First-principles data

Crystal & System & Theory & Remark & Hole capture cross-section σ$_p$ at 300 K via direct multiphonon emission, defect charge q = 0 before capture [cm²] \\
\hline
4H-SiC & silicon–aluminum complex (Si$_{C}$–Al$_{Si}$), on the quasi-cubic site of C and the quasi-cubic site of Si, net spin 0 μB at charge +1 and 1 μB at charge 0 & DD-r²SCAN + one-dimensional multiphonon theory with HSE06 coupling & such values missed their lab check badly, and real capture can be far faster & 1.2e-17 \\
monoclinic HfO$_2$ & copper–scandium complex (Cu$_{i}$–Sc$_{Hf}$), net spin 1 μB at charge +1 and 0 μB at charge 0 & r²SCAN + one-dimensional multiphonon theory with HSE06 coupling & the host also self-traps holes; from an extrapolated curve; such values missed their lab check badly, and real capture can be far faster & 3.4e-16 \\